First-principles data

Sr3Pd3Ga2 [Cmcm]
functional: r2SCAN
Pd–Ga nearest-neighbor distance: 2.56 Å
Sr–Pd nearest-neighbor distance: 3.04 Å

hexagonal GaCoMg2 [P63/mmc, no. 194]
functional: r2SCAN
Co–Ga nearest-neighbor distance: 2.43 Å
Mg–Co nearest-neighbor distance: 2.82 Å

tetragonal Al2AuSc [P4/mmm, no. 123]
functional: r2SCAN
Au–Al nearest-neighbor distance: 2.89 Å
Sc–Al nearest-neighbor distance: 2.89 Å

trigonal ZnRh3Ti2 [P-3m1, no. 164]
functional: r2SCAN
Ti–Rh nearest-neighbor distance: 2.53 Å
Rh–Zn nearest-neighbor distance: 2.63 Å

rhombohedral NpKTe2 [R-3m, no. 166]
functional: r²SCAN+rVV10
Np–Te nearest-neighbor distance: 3.18 Å
K–Te nearest-neighbor distance: 3.50 Å

hexagonal LiB [P63/mmc, no. 194]
functional: r2SCAN
nearest-neighbour B–B distance: 1.55 Å
Li–B nearest-neighbor distance: 2.32 Å

monoclinic Au2RhLa3 [C2/m, no. 12]
functional: r2SCAN
La–Rh nearest-neighbor distance: 2.89 Å
La–Au nearest-neighbor distance: 3.06 Å

tetragonal RhCs2F6 [I4/mmm, no. 139]
functional: r2SCAN
Rh–F nearest-neighbor distance: 1.90 Å
Cs–F nearest-neighbor distance: 3.15 Å

monoclinic C22H12Br2N2O2 [Pc, no. 7]
functional: r²SCAN+rVV10
C–H nearest-neighbor distance: 1.08 Å
O–N nearest-neighbor distance: 1.21 Å
C–N nearest-neighbor distance: 1.32 Å
nearest-neighbour C–C distance: 1.36 Å
C–Br nearest-neighbor distance: 1.88 Å

Ti3GeC [Cmcm]
functional: r2SCAN
Ti–C nearest-neighbor distance: 2.12 Å
Ti–Ge nearest-neighbor distance: 2.65 Å

monoclinic ThLi2K2Se4 [C2/m, no. 12]
functional: r²SCAN+rVV10
Li–Se nearest-neighbor distance: 2.56 Å
Th–Se nearest-neighbor distance: 2.90 Å
K–Se nearest-neighbor distance: 3.37 Å

orthorhombic Tl3PdRh2Y2Gd [Amm2, no. 38]
functional: r2SCAN
Pd–Tl nearest-neighbor distance: 2.80 Å
Rh–Tl nearest-neighbor distance: 2.86 Å
Gd–Rh nearest-neighbor distance: 2.98 Å
Y–Rh nearest-neighbor distance: 3.04 Å

hexagonal Ir2B3 [P63/mmc, no. 194]
functional: r2SCAN
nearest-neighbour B–B distance: 2.03 Å
Ir–B nearest-neighbor distance: 2.16 Å

monoclinic Cs3IBr [P21/m, no. 11]
functional: r²SCAN+rVV10
Cs–Br nearest-neighbor distance: 3.63 Å
Cs–I nearest-neighbor distance: 3.82 Å

tetragonal AlW2Ge3 [P4mm, no. 99]
functional: r2SCAN
W–Ge nearest-neighbor distance: 2.64 Å
Al–Ge nearest-neighbor distance: 2.67 Å

rhombohedral Co9NbSc2 [R-3m, no. 166]
functional: r2SCAN
nearest-neighbour Co–Co distance: 2.37 Å
Nb–Co nearest-neighbor distance: 2.76 Å
Sc–Co nearest-neighbor distance: 2.76 Å

rhombohedral Nb6EuK2F18 [R-3, no. 148]
functional: r2SCAN
Nb–F nearest-neighbor distance: 2.09 Å
Eu–F nearest-neighbor distance: 2.40 Å
K–F nearest-neighbor distance: 2.81 Å

cubic CuNiCoSi [F-43m, no. 216]
functional: r2SCAN
Co–Cu nearest-neighbor distance: 2.41 Å
Co–Si nearest-neighbor distance: 2.41 Å
Ni–Cu nearest-neighbor distance: 2.41 Å

rhombohedral SiAs [R-3m, no. 166]
functional: r²SCAN+rVV10
nearest-neighbour Si–Si distance: 2.32 Å
Si–As nearest-neighbor distance: 2.38 Å

ScHf2Te4 [C2/m]
functional: r²SCAN+rVV10
Hf–Te nearest-neighbor distance: 2.85 Å
Sc–Te nearest-neighbor distance: 2.86 Å

Sr2NiIr3Si4 [P-4m2]
functional: r2SCAN
Ir–Si nearest-neighbor distance: 2.40 Å
Ni–Si nearest-neighbor distance: 2.40 Å
Sr–Ir nearest-neighbor distance: 3.20 Å

orthorhombic K3Ga2P3O12 [Pna21, no. 33]
functional: r2SCAN
P–O nearest-neighbor distance: 1.49 Å
Ga–O nearest-neighbor distance: 1.81 Å
K–O nearest-neighbor distance: 2.65 Å

orthorhombic CoScGe2 [Pbam, no. 55]
functional: r2SCAN
Co–Ge nearest-neighbor distance: 2.36 Å
Sc–Ge nearest-neighbor distance: 2.70 Å

trigonal UMgRbCl6 [P-31c, no. 163]
functional: r²SCAN+U
Mg–Cl nearest-neighbor distance: 2.53 Å
U–Cl nearest-neighbor distance: 2.78 Å
Rb–Cl nearest-neighbor distance: 3.31 Å

monoclinic Nb8C2N [C2/m, no. 12]
functional: r2SCAN
Nb–N nearest-neighbor distance: 2.06 Å
Nb–C nearest-neighbor distance: 2.12 Å

orthorhombic CoLa2C [Pmmn, no. 59]
functional: r2SCAN
Co–C nearest-neighbor distance: 1.84 Å
La–C nearest-neighbor distance: 2.52 Å
La–Co nearest-neighbor distance: 2.58 Å

cubic In2Sr6NF [Fm-3m, no. 225]
functional: r²SCAN+rVV10
Sr–N nearest-neighbor distance: 2.54 Å
Sr–F nearest-neighbor distance: 2.72 Å
Sr–In nearest-neighbor distance: 3.72 Å

NaTlPb2Cl6 [R3]
functional: r²SCAN+rVV10
Na–Cl nearest-neighbor distance: 2.81 Å
Pb–Cl nearest-neighbor distance: 2.84 Å
Tl–Cl nearest-neighbor distance: 3.10 Å

orthorhombic AuTi3N [Cmcm, no. 63]
functional: r2SCAN
Ti–N nearest-neighbor distance: 2.07 Å
Ti–Au nearest-neighbor distance: 2.72 Å

rhombohedral Pd7CaSr2B2 [R-3m, no. 166]
functional: r2SCAN
Pd–B nearest-neighbor distance: 2.15 Å
nearest-neighbour Pd–Pd distance: 2.76 Å
Ca–Pd nearest-neighbor distance: 3.13 Å
Sr–Pd nearest-neighbor distance: 3.25 Å

tetragonal AlW [P4/nmm, no. 129]
functional: r2SCAN
nearest-neighbour W–W distance: 2.67 Å
nearest-neighbour Al–Al distance: 2.71 Å

monoclinic RhSr2Ge2 [C2/m, no. 12]
functional: r2SCAN
Rh–Ge nearest-neighbor distance: 2.43 Å
Sr–Ge nearest-neighbor distance: 3.06 Å